Ca4SbAsI2 in P2/m
functional: r²SCAN+rVV10
quadrupole coupling size (As): 25.3 MHz
highest NQR line (As): 13.6 MHz